First-principles data

crystal & symmetry & case & theory & atomic volume [Å³ per atom] \\
\hline
NiPt & #3 & uniaxially strained by +1.6% along [001] & MEAM (force field) & 13 \\